First-principles data

Ti₂WZn (space group Fm3̄m) by r2SCAN → wavelength (dip in reflectance) 460 nm, reflectance (dip in reflectance) 52 %
Am₂O₂Se (space group P3̄m1) by r2SCAN → wavelength (dip in reflectance) 680 nm, reflectance (dip in reflectance) 5 %
Sc₄Ru₃Ge (space group R3̄m) by r2SCAN → wavelength (dip in reflectance) 560 nm, reflectance (dip in reflectance) 42 %
SrNi4Zn8 (space group I4/mmm) by r2SCAN → wavelength (dip in reflectance) 660 nm, reflectance (dip in reflectance) 55 %
BaCa₂Zn₄ (space group Immm) by r2SCAN → wavelength (dip in reflectance) 740 nm, reflectance (dip in reflectance) 67 %
ordered Ba₀.₅Ca₀.₅ZnGe (space group P3̄m1) by r2SCAN → wavelength (dip in reflectance) 410 nm, reflectance (dip in reflectance) 37 %
V6IrAl (space group Amm2) by r2SCAN → wavelength (dip in reflectance) 480 nm, reflectance (dip in reflectance) 54 %
Y₂Ir₁₂P₇ (space group P3̄) by r2SCAN → wavelength (dip in reflectance) 630 nm, reflectance (dip in reflectance) 44 %
Sr3Au4Zn2 (space group C2/m) by r2SCAN → wavelength (dip in reflectance) 480 nm, reflectance (dip in reflectance) 51 %
BaZn₂ (space group C2/c) by r2SCAN → wavelength (dip in reflectance) 740 nm, reflectance (dip in reflectance) 50 %
SrRh₆GeAs₃ (space group P6̄m2) by r2SCAN → wavelength (dip in reflectance) 550 nm, reflectance (dip in reflectance) 51 %
HfNiPdIn (space group F4̄3m) by r2SCAN → wavelength (dip in reflectance) 480 nm, reflectance (dip in reflectance) 37 %
LiEuH3 (space group Pm-3m) by r2SCAN → wavelength (dip in reflectance) 470 nm, reflectance (dip in reflectance) 13 %
RbCd₄As₂P (space group R3̄m) by r²SCAN+rVV10 → wavelength (dip in reflectance) 560 nm, reflectance (dip in reflectance) 31 %
HfTiMnCo (space group F4̄3m) by r2SCAN → wavelength (dip in reflectance) 670 nm, reflectance (dip in reflectance) 52 %
Ca₃Sn₂N₂ (space group P2₁/m) by r2SCAN → wavelength (dip in reflectance) 710 nm, reflectance (dip in reflectance) 30 %
Fe₆NiPt (space group Cmmm) by r2SCAN → wavelength (dip in reflectance) 410 nm, reflectance (dip in reflectance) 51 %
Ca4Rh2CuZn (space group P-6m2) by r²SCAN+rVV10 → wavelength (dip in reflectance) 480 nm, reflectance (dip in reflectance) 47 %
Pt2TiAl (space group I4/mmm) by r2SCAN → wavelength (dip in reflectance) 500 nm, reflectance (dip in reflectance) 45 %
LaNiCuP2 (space group I-4m2) by r2SCAN → wavelength (dip in reflectance) 480 nm, reflectance (dip in reflectance) 40 %
NdZnIn (space group P6₃/mmc) by r2SCAN → wavelength (dip in reflectance) 480 nm, reflectance (dip in reflectance) 39 %
Mg4Pt15Zn (space group P4/mmm) by r2SCAN → wavelength (dip in reflectance) 610 nm, reflectance (dip in reflectance) 62 %
La₂Ga₆Sn (space group P3̄m1) by r2SCAN → wavelength (dip in reflectance) 460 nm, reflectance (dip in reflectance) 61 %
Sc₆Ru₅Zn (space group Immm) by r2SCAN → wavelength (dip in reflectance) 470 nm, reflectance (dip in reflectance) 40 %
Y₂Ag₂Zn₁₅ (space group R3̄m) by r2SCAN → wavelength (dip in reflectance) 600 nm, reflectance (dip in reflectance) 54 %
La₃SbN (space group P4/mbm) by r²SCAN+rVV10 → wavelength (dip in reflectance) 540 nm, reflectance (dip in reflectance) 15 %
ordered LiMg₀.₅Hg₁.₅ (space group P4/mmm) by r2SCAN → wavelength (dip in reflectance) 650 nm, reflectance (dip in reflectance) 80 %
Ca₃Ni₄Ge₂ (space group C2/m) by r2SCAN → wavelength (dip in reflectance) 520 nm, reflectance (dip in reflectance) 46 %
Sr₂NiRhZn₆ (space group Fm3̄m) by r2SCAN → wavelength (dip in reflectance) 570 nm, reflectance (dip in reflectance) 35 %
Cr3GaC (space group Pm-3m) by r2SCAN → wavelength (dip in reflectance) 500 nm, reflectance (dip in reflectance) 46 %
Mg₂NiPdGe₂ (space group Ibam) by r2SCAN → wavelength (dip in reflectance) 450 nm, reflectance (dip in reflectance) 35 %
La₂PtAu₃ (space group Pmm2) by r2SCAN → wavelength (dip in reflectance) 550 nm, reflectance (dip in reflectance) 35 %